First-principles data

formula & space group & case & functional & remark & substitution energy [eV] \\
\hline
Hf3Zr4CN6 & P1 & O substituting for N (site 1 of 6), 1 in 12 & SevenNet-l3i5 (machine-learned potential) & - & -1.1 \\
pyrochlore Y2V2O7 & - & Sc-on-vanadium substitution (Sc(V)), 1 in 8 & r2SCAN meta-GGA & - & -2.2 \\
orthorhombic HfPd & Cmcm, no. 63 & Pt-on-Pd substitution (Pt(Pd)), 1 in 12 & HSE06 hybrid DFT & - & -1.1 \\
rhombohedral Sc2GaAl2N5 & R3m, no. 160 & Ge-on-Al substitution (Ge(Al)) (site 2 of 2), 1 in 8 & HSE06 hybrid DFT & - & 4.5 \\
hexagonal Ba2Sr3InGa5 & P-6m2, no. 187 & Cd-on-Ga substitution (Cd(Ga)) (3-fold site), 1 in 20 & DFT-LDA & doubtful: it includes the strain energy of another functional's geometry & 0.5 \\
tetragonal CaAgF4 & I4/mcm, no. 140 & Cl-on-F substitution (Cl(F)), 1 in 16 & DFT (PBEsol) & doubtful: it relaxed to a cell whose proportions differ from the given one's by over 8% & 2.1 \\
SrZn4Si3 & P4/mmm & Ba substituting for Sr, 1 in 4 & r²SCAN-L & doubtful: it includes the strain energy of another functional's geometry & -0.1 \\
rhombohedral Co3ZnC & R-3m, no. 166 & Mg-on-Zn substitution (Mg(Zn)), 1 in 7 & r2SCAN meta-GGA & doubtful: the cells may be in different spin or electronic states, so their differences needn't come from the stated change & -0.3 \\